Formula; Space group; Theory; Result
Sc₂Rh₃Si; P6₃/mmc, #194; r2SCAN meta-GGA; "interband ε_2 at 3 eV 15; interband ε_2 at 5 eV 7.0"
Sc₂RhPt₃Si₄; P4̄m2, #115; r2SCAN meta-GGA; "interband ε_2 at 3 eV 15; interband ε_2 at 5 eV 7.8"
Hf₄Co₇Si₆; Im3̄m, #229; r2SCAN meta-GGA; "interband ε_2 at 3 eV 16; interband ε_2 at 5 eV 11"
ScPd₂Al₃; P6/mmm, #191; r2SCAN meta-GGA; "interband ε_2 at 0.5 eV 75; interband ε_2 at 0.75 eV 34; interband ε_2 at 1 eV 23; interband ε_2 at 1.25 eV 13; interband ε_2 at 1.5 eV 11; interband ε_2 at 2 eV 11"
Zr2Fe3Rh; P63/mmc; r2SCAN meta-GGA; "interband ε_2 at 0.5 eV 58; interband ε_2 at 0.75 eV 66; interband ε_2 at 1 eV 56; interband ε_2 at 1.25 eV 53; interband ε_2 at 1.5 eV 45; interband ε_2 at 2 eV 29"
MoGaAl; P1, #1; r2SCAN meta-GGA; "interband ε_2 at 3 eV 15; interband ε_2 at 5 eV 17"
La₂C; Cmce, #64; r²SCAN+rVV10; "interband ε_2 at 3 eV 13; interband ε_2 at 5 eV 4.6"
HoTiGe; P4/nmm; r2SCAN meta-GGA; "interband ε_2 at 0.5 eV 17; interband ε_2 at 0.75 eV 16; interband ε_2 at 1 eV 17; interband ε_2 at 1.25 eV 22; interband ε_2 at 1.5 eV 18; interband ε_2 at 2 eV 18"
Sb; Cmce, #64; r²SCAN+rVV10; "interband ε_2 at 0.5 eV 4.8; interband ε_2 at 0.75 eV 7.7; interband ε_2 at 1 eV 13; interband ε_2 at 1.25 eV 19; interband ε_2 at 1.5 eV 22; interband ε_2 at 2 eV 37"
LiPdCd; P3m1, #156; r2SCAN meta-GGA; "interband ε_2 at 0.5 eV 26; interband ε_2 at 0.75 eV 27; interband ε_2 at 1 eV 14; interband ε_2 at 1.25 eV 16; interband ε_2 at 1.5 eV 15; interband ε_2 at 2 eV 14"
Pt₁₂In₃Ga; P4/mmm, #123; r2SCAN meta-GGA; "interband ε_2 at 3 eV 14; interband ε_2 at 5 eV 7.4"
HfTiN₂; P6₃/mmc, #194; r2SCAN meta-GGA; "interband ε_2 at 0.5 eV 9.3; interband ε_2 at 0.75 eV 19; interband ε_2 at 1 eV 29; interband ε_2 at 1.25 eV 37; interband ε_2 at 1.5 eV 38; interband ε_2 at 2 eV 28"
Zr₂MoB₂; P4/mbm, #127; r2SCAN meta-GGA; "interband ε_2 at 3 eV 19; interband ε_2 at 5 eV 11"
Zn₂InGa₆; C2/m, #12; r2SCAN meta-GGA; "interband ε_2 at 3 eV 9.2; interband ε_2 at 5 eV 2.1"
Sr2Ni4InSn3; P-4m2; r2SCAN meta-GGA; "interband ε_2 at 3 eV 7.0; interband ε_2 at 5 eV 5.5"
Pd₅AuIn₄; P4/mmm, #123; r2SCAN meta-GGA; "interband ε_2 at 3 eV 7.6; interband ε_2 at 5 eV 6.4"
Ca2FeAuN; P4/mmm; r2SCAN meta-GGA; "interband ε_2 at 0.5 eV 15; interband ε_2 at 0.75 eV 7.8; interband ε_2 at 1 eV 10; interband ε_2 at 1.25 eV 11; interband ε_2 at 1.5 eV 13; interband ε_2 at 2 eV 14"
Pd₄CuGa; Cmmm, #65; r2SCAN meta-GGA; "interband ε_2 at 3 eV 9.8; interband ε_2 at 5 eV 5.5"
CoIn₄; Im3̄m, #229; r2SCAN meta-GGA; "interband ε_2 at 3 eV 11; interband ε_2 at 5 eV 4.8"
Sc₂ZrZn; Imm2, #44; r2SCAN meta-GGA; "interband ε_2 at 3 eV 13; interband ε_2 at 5 eV 5.5"
La₃Ni₂Rh₆Pt; R3̄m, #166; r2SCAN meta-GGA; "interband ε_2 at 3 eV 16; interband ε_2 at 5 eV 8.4"
Ti; P6₃/mmc, #194; r2SCAN meta-GGA; "interband ε_2 at 0.5 eV 64; interband ε_2 at 0.75 eV 53; interband ε_2 at 1 eV 46; interband ε_2 at 1.25 eV 32; interband ε_2 at 1.5 eV 24; interband ε_2 at 2 eV 21"
La₂MgIr₃Ge₄; P4̄m2, #115; r2SCAN meta-GGA; "interband ε_2 at 0.5 eV 52; interband ε_2 at 0.75 eV 55; interband ε_2 at 1 eV 36; interband ε_2 at 1.25 eV 26; interband ε_2 at 1.5 eV 18; interband ε_2 at 2 eV 11"
ZrTi₂C₃; P3̄m1, #164; r2SCAN meta-GGA; "interband ε_2 at 0.5 eV 33; interband ε_2 at 0.75 eV 33; interband ε_2 at 1 eV 26; interband ε_2 at 1.25 eV 21; interband ε_2 at 1.5 eV 19; interband ε_2 at 2 eV 15"
YRhAg2; P4/mmm; r2SCAN meta-GGA; "interband ε_2 at 3 eV 19; interband ε_2 at 5 eV 3.4"
Nb₆O; C2/m, #12; r2SCAN meta-GGA; "interband ε_2 at 0.5 eV 71; interband ε_2 at 0.75 eV 58; interband ε_2 at 1 eV 51; interband ε_2 at 1.25 eV 45; interband ε_2 at 1.5 eV 38; interband ε_2 at 2 eV 27"
Ca₄BiAs₂; I4̄2d, #122; r²SCAN+rVV10; "interband ε_2 at 0.5 eV 40; interband ε_2 at 0.75 eV 14; interband ε_2 at 1 eV 6.6; interband ε_2 at 1.25 eV 4.8; interband ε_2 at 1.5 eV 2.5; interband ε_2 at 2 eV 0.44"
Sr₂NiCu₃Ge₄; P4̄m2, #115; r2SCAN meta-GGA; "interband ε_2 at 0.5 eV 58; interband ε_2 at 0.75 eV 41; interband ε_2 at 1 eV 29; interband ε_2 at 1.25 eV 28; interband ε_2 at 1.5 eV 16; interband ε_2 at 2 eV 8.5"
Ir₂AuZn₄; Cmmm, #65; r2SCAN meta-GGA; "interband ε_2 at 3 eV 11; interband ε_2 at 5 eV 6.8"
SrLa₂Se₃; Immm, #71; r²SCAN+rVV10; "interband ε_2 at 0.5 eV 24; interband ε_2 at 0.75 eV 8.4; interband ε_2 at 1 eV 2.5; interband ε_2 at 1.25 eV 1.5; interband ε_2 at 1.5 eV 1.5; interband ε_2 at 2 eV 3.4"
BaMgBiSb; I4/mmm, #139; r²SCAN+rVV10; "interband ε_2 at 3 eV 13; interband ε_2 at 5 eV 8.2"
Sr₂Au₄AlSn₃; P4̄m2, #115; r2SCAN meta-GGA; "interband ε_2 at 3 eV 9.7; interband ε_2 at 5 eV 5.7"